With GGA-PBEsol, we obtain for Zr3C2N (I4/mmm) a V/N of 12.4 A^3/atom.
With r²SCAN, we obtain for BaMgAl (I4/mmm) (+1% uniaxial strain along [110]) a V/N of 32.2 A^3/atom.
With r²SCAN, we obtain for L21 HfCo2Ga (-2% uniaxial strain along [111]) a V/N of 13.3 A^3/atom.
With GGA-PBEsol, we obtain for Li2AuH5 (I4mm) a V/N of 9.2 A^3/atom.
With GGA-PBEsol, we obtain for CaPd2Zn2 (I4/mmm) a V/N of 18.3 A^3/atom.
With r²SCAN, we obtain for ordered Zr0.5Ti0.5Si (P21/m) a V/N of 16.3 A^3/atom.
With MACE-MPA-0 (machine-learned potential), we obtain for Al2ZrO5 (Cmcm) (-1% biaxial strain in the (001) plane) a V/N of 11.5 A^3/atom.
Calculations on Co2AsPO8 (P-1) with r2SCAN+rVV10 yield a V/N of 9.8 A^3/atom.
Calculations on Ga7P2As5 (R3m) with GGA-PBEsol yield a V/N of 21.9 A^3/atom.
With r²SCAN, we obtain for Cd3Zn2SSe4 (R3m) a V/N of 25.6 A^3/atom.
Calculations on LuSc3In4 (I4/mmm) with r²SCAN yield a V/N of 22.9 A^3/atom.
With vdW-DF2, we obtain for CoAg5 (Cmmm) (remark: not the ground state) a V/N of 18.9 A^3/atom.
Calculations on NaBiHf2O6 (Imm2) with vdW-DF3-opt1 yield a V/N of 13.1 A^3/atom.
Calculations on ordered ZnS0.6Te0.4 (Imm2) with Stillinger-Weber (force field) yield a V/N of 23.3 A^3/atom.
Calculations on PbGa2S2Se2 (Cccm) with HSE12 yield a V/N of 25.1 A^3/atom.
With r²SCAN, we obtain for Zr4CO (P2/m) a V/N of 16.7 A^3/atom.
With GGA-PBEsol, we obtain for La4NiPt3Si4 (C2) (at 1.5 GPa) a V/N of 20.9 A^3/atom.
Calculations on In7N2P5 (R3m) with GFN1-xTB (tight binding) yield a V/N of 23.9 A^3/atom.
With GGA-PBEsol, we obtain for In4Al4NAs7 (R3m) a V/N of 23.7 A^3/atom.
With MS-B86bl, we obtain for IrPt (I41/amd) a V/N of 14.4 A^3/atom.
With HISS+SOC, we obtain for Sr2ThAg2S5 (C2/m) a V/N of 24.4 A^3/atom.
With HSE12s, we obtain for TiNbRu3Al (Amm2) a V/N of 14.3 A^3/atom.
With MACE-MPA-0 (machine-learned potential), we obtain for ordered Ga0.5Al0.5N (P4/nmm) (at 5 GPa) a V/N of 8.8 A^3/atom.
Calculations on Y2Ru2Zn (Immm) with HSE yield a V/N of 19.8 A^3/atom.
With EAM (force field), we obtain for Ti2PdAl3 (R-3m) (remark: doubtful: it relaxed to a cell whose proportions differ from the given one's by over 8%) a V/N of 17.0 A^3/atom.
Calculations on Sn2GeSe6 (R-3) with r2SCAN+D3(BJ) yield a V/N of 25.1 A^3/atom.
With GGA-PBEsol, we obtain for LaScGa2 (P4/mmm) a V/N of 21.6 A^3/atom.
Calculations on TaCo2P2 (P-3m1) with MACE-MPA-0 (machine-learned potential) yield a V/N of 13.0 A^3/atom.
Calculations on Ba2GaTaO6 (Fm-3m) with r²SCAN yield a V/N of 13.1 A^3/atom.
With r²SCAN, we obtain for Y2ZrScP2 (Immm) a V/N of 20.9 A^3/atom.
Calculations on ordered Mg0.2Cd0.4Hg0.4S (Imm2) with PET-OMAD-S (machine-learned potential) yield a V/N of 24.5 A^3/atom.
With GGA-PBEsol, we obtain for HfV3P2 (I4mm) (-1.5% biaxial strain in the (110) plane) a V/N of 13.3 A^3/atom.